First-principles data

Pt(110) slab, initially bare, with Cl surface coverage of 18.4 atoms per square nanometre, removal of one surface atom as Pt(g), surface unit cell of 0.87 nm² by r2SCAN+rVV10 (remark: not checked against measurements; a rebuilt layer, which a real surface needn't reach; an upper bound; its electronic state is in doubt) => removal energy at the easiest site found, with any ligands taken from the surface 6.35 eV
4H-SiC(0001), with one H on each top Si atom, after adsorbing 4.1 H per nm², removal of one surface atom as CH4(g), surface unit cell of 0.98 nm² by r2SCAN+rVV10 (remark: not checked against measurements; a rebuilt layer, which a real surface needn't reach; an upper bound; on the hexagonally stacked one of this polytype's two terraces) => removal energy at the easiest site found, with any ligands taken from the surface 1.81 eV